Computed values

| formula | space group | experiment | method | remark | ΔEf [eV per atom] |
|---|---|---|---|---|---|
| Pb₃Sn₂Se₄Te | R3m | - | mBEEF | doubtful: it includes the strain energy of another functional's geometry | -0.41 |
| CaH₂ | P4₂/mnm | CaH2 (orthorhombic, Pnma): formation enthalpy -181.5 kJ/mol | PET-OMAD-S (machine-learned potential) | - | -0.47 |
| Ir4Bi4TeSe3 | R3 | - | HSE06 hybrid DFT | - | -0.39 |
| Zn₂Cd₄Te₅Se | Cm | - | BLYP | doubtful: it includes the strain energy of another functional's geometry | -0.53 |
| Ca₃NBi | P6₃/mmc | - | r²SCAN+rVV10 | - | -1.20 |
| In4SbN3 | P-43m | - | r2SCAN meta-GGA | - | 0.20 |
| Ba₄Au₂CuAgAs₄ | Imm2 | - | r²SCAN+rVV10 | - | -1.00 |
| Mg₄Zn₂Te₃S₃ | P1 | - | r2SCAN meta-GGA | - | -1.10 |
| In₃Ga₃As₄Sb₂ | P3m1 | - | vdW-DF-cx | - | -0.17 |
| RbCdInBr₆ | P312 | - | r²SCAN+D3(BJ)-ATM | - | -1.44 |
| NbMoN | P4/nmm | - | DFT (PBEsol) | - | -0.91 |
| CsLi₂Bi | Pmmn | - | DFT-LDA | - | -0.60 |